Simulation summary

FeNiO₆Ti₂ (space group #146) was studied in PBE+U, where its ΔE_f equals -2.7 eV atom⁻¹.
Ge₃MgRh (space group #107) was studied in PBEsol, where its ΔE_f equals -0.3 eV atom⁻¹.
CaO₆SrV₂ (space group #123) was studied in SevenNet-0 (machine-learned potential), where its compression modulus equals 146 GPa.
Within PBE+U, AgCrF₆Fe (space group #102) is found to have a ΔE_f of -2.5 eV atom⁻¹.
Within PBE, Ag₃Cl₄Cu (space group #166) is found to have a ΔE_f of -0.4 eV atom⁻¹.
ClIn₂P (space group #31) was studied in r2SCAN, where its calculated energy gap equals 0.7 eV.
strontium aluminum niobate (Sr₂AlNbO₆) (space group #123) (-3% biaxial strain parallel to (100), zero out-of-plane strain) was studied in rSCAN (remark: doubtful), where its orientationally averaged effective hole mass (harmonic average) equals 1.240 m0.
2H-tin disulfide (-2.4% (0001) biaxial strain) was studied in r2SCAN+D3(BJ), where its volume equals 22 Å3/atom.
Within PBE+U, LuO₇RbV₂ (space group #123) is found to have a volume of 13 Å3/atom.
Within LDA, Li2TaNbO6 (space group R-3) is found to have a calculated E_g (direct) of 2.961 eV.
STaTe (space group #216) was studied in PBE, where its volume equals 25 Å3/atom.
Within PBE, S₇SeSn₄ (space group #160) (uniaxial strain ε = +0.75% along [1-100]) is found to have a strain energy E_s of 0.233 meV/atom and a stress along the uniaxial loading direction (positive for tension) of 0.448 GPa.
Within rev-vdW-DF2, As₂B₃GaN₂ (space group #25) (pressurized to 4 GPa) is found to have a calculated energy gap of 0.3 eV.
Ga₂LaSbTi₂ (space group #99) (pressurized to 2 GPa) was studied in MACE-MPA-0 (machine-learned potential), where its volume equals 22 Å3/atom.
Within LDA, Al₄AsPSb₂ (space group #82) is found to have a lowest q = 0 optical phonon frequency ν_opt (minus sign if imaginary) of 76.97 cm⁻¹.
Cs2InGaSe4 (space group I-42m) was studied in PBEsol, where its lowest q = 0 optical phonon frequency ν_opt (minus sign if imaginary) equals 44.67 cm⁻¹.
Within LDA, KLaTi2O6 (space group P4/mmm) (-2% biaxial strain in the (001) plane) is found to have an electron effective mass m* of 0.56 m0.
Within GW (G0W0@PBEsol), InO₃Sc (space group #160) is found to have a calculated E_g (direct) of 3.502 eV.
C₂TaZr (space group #25) was studied in SevenNet-l3i5 (machine-learned potential), where its volume equals 12 Å3/atom.
Within LDA, rock-salt YBi (space group Fm-3m) is found to have an isotropic Poisson ratio (VRH) of 0.256, a longitudinal wave speed c_L in a polycrystal of 3.653 km/s, a S-wave velocity of the polycrystalline material of 2.093 km/s and a Debye temperature derived from elastic moduli of 224.7 K.
Within PBEsol, Ge₂LaRh₂ (space group #139) is found to have a volume of 18 Å3/atom.
ilmenite-type magnesium titanate (-2% (0001) biaxial strain) was studied in PBE, where its calculated E_g (direct) equals 3.588 eV. Experiment gives unstrained MgTiO3 (R-3) a band gap of 3.7 eV (298 K).
L12 Fe₃Pt (space group #221) (-2.4% (001) biaxial strain) was studied in PBEsol, where its density equals 12.15 g/cc, its avg. NN distance r_NN equals 2.545 Å, its minimum distance from Fe to its nearest neighbors equals 2.545 Å, its first-shell Fe bond distance (max.) equals 2.627 Å and its out-of-plane strain ε_⊥ for the (001) orientation equals 3.794 %.
Bi₂Se₄Sn (space group #119) was studied in PBEsol, where its calculated energy gap equals 0.0 eV.